Simulation summary

Q: What does GGA-PBEsol give for a (100)-oriented surface of La₃Cu₂Sn₂ (Immm) (film 6.6 angstroms in thickness) (remark: doubtful)?
A: The spin polarization P close to the Fermi level is 7.13 %.

Task: estimate the HSE result for neutral V_{Nb} in TiNbGa₆ (P4/mmm) (32-atom supercell).
Answer: electronic density of states near the Fermi level (within about 0.4 eV) 0.219 states/eV per atom

Q: What does EAM (force field) give for Ta3Mo (P21/m)?
A: The atomic volume is 17.4 Å^3/atom.

Task: estimate the PBEsol+U+D3(BJ) result for a (100)-oriented surface of Li₅CuO₄ (P1̄) (film 6.6 angstroms in thickness).
Answer: electron affinity 3.06 eV

Task: estimate the GGA-PBEsol result for the (001) surface of FeCo2Se4 (C2/m) (5.3 Å film).
Answer: net spin moment 0.56 μB per atom

Q: What does MS-PBEl give for the (110) surface of RuFeAl2 (Fm-3m) (8.3 Å film)?
A: The vacuum work function is 4.68 eV.

Q: What does r²SCAN give for Ga substituting for Ge in SnGeSi6 (P3m1) (1 in 4)?
A: The lattice parameter a is 3.933 angstrom, the cell parameter along the c axis is 13.16 angstrom, the average of the 4 shortest interatomic distances from the doping site is 2.398 angstrom and the relative change in volume per atom is -0.135 %.

Q: What does MACE-MPA-0+D3(BJ) (machine-learned potential) give for neutral V_{O} in indium phosphate (I4₁/amd) (supercell size: 36 atoms, reference: pure elements)?
A: The energy of formation is 4.30 eV.

Task: estimate the GGA-PBEsol result for Sn_{Cr} in K₂NaCrF₆ (Fm3̄m) (substituted fraction x = 1/4).
Answer: computed largest gap near EF 0.943 eV and computed electronic gap between occupied and empty levels 0.212 eV

Task: estimate the MACE-MPA-0 (machine-learned potential) result for RhPd₅Au₃ (Imm2).
Answer: polycrystalline shear wave velocity 1.847 km s⁻¹ and θD from the mean sound velocity 244.7 K

Q: What does HSE give for a (001)-oriented surface of ordered Rb₀.₈K₀.₂I (I4/mmm) (film 18.1 angstroms in thickness)?
A: The surface energy is 0.08 J/m².

Task: estimate the optPBE-vdW result for a (101)-oriented surface of CeCuOTe (P4/nmm) (film 11.1 angstroms in thickness).
Answer: electronic density of states near the Fermi level (within about 0.2 eV) 1.343 states/eV per atom, spin polarization P close to the Fermi level 98.91 % and maximum local spin moment 0.947 μ_B

Q: What does r²SCAN give for Zn₆GeO₈ (Fm3̄m)?
A: The heat of formation is -1.60 eV atom⁻¹.

Task: estimate the r2SCAN+rVV10 result for a neutral N interstitial in MgAg6Al (P-6m2) (24-atom cell, from the pure elements) (remark: doubtful: it includes the strain energy of another functional's geometry).
Answer: energy of formation 0.87 eV

Task: estimate the HSE06+D3 result for C₂NH₈Br (P2₁/m).
Answer: computed largest gap near EF 6.239 eV and computed electronic gap between occupied and empty levels 6.239 eV

Task: estimate the PET-OMat-S (machine-learned potential) result for ordered Zr₀.₅Ti₀.₅Fe (P4/mmm) (remark: without LO-TO splitting).
Answer: highest phonon wavenumber at q = 0 (without LO–TO splitting) 327 cm-1

Q: What does HSE give for a (001)-oriented film of calcium ruthenium trioxide (with a thickness of about 8 Å)?
A: The net spin moment is 0.40 μB per atom.

Task: estimate the mBJ result for C (Fd-3m).
Answer: computed largest gap near EF 4.954 eV and computed electronic gap between occupied and empty levels 4.954 eV
In the lab, it shows a band gap of 5.5 eV (diamond, bulk).

Task: estimate the HSE result for Ga_{Si} (site 9 of 10) in Sn₃GeSi₁₀ (Cm) (substituted fraction x = 1/50).
Answer: energy of substitution -0.06 eV

Task: estimate the r2SCAN+rVV10 result for Nb_{Bi} in rhombohedral bismuth ferrite (R3c) (substituted fraction x = 1/8).
Answer: total spin moment ms of the cell 2 μ_B and maximum local spin moment 3.864 μ_B

Q: What does MACE-MPA-0 (machine-learned potential) give for a (100)-oriented surface of Pd₄Cu₃In₂ (C2/m) (film 8.0 angstroms in thickness)?
A: The surface energy is 1.21 J/m².

Task: estimate the MS1 result for a (112̄0)-oriented surface of Hf₃Ti₂In₃ (P6₃/mcm) (film 8.2 angstroms in thickness).
Answer: vacuum work function 4.43 eV

Task: estimate the HISS result for a (110)-oriented surface of MgHfPtPd (F4̄3m) (film 9.1 angstroms in thickness).
Answer: computed Eg 0.00 eV

Q: What does r²SCAN give for K₂NaCdF₆ (I4/m)?
A: The electronic density of states near the Fermi level (within about 0.4 eV) is 0.538 states/eV per atom.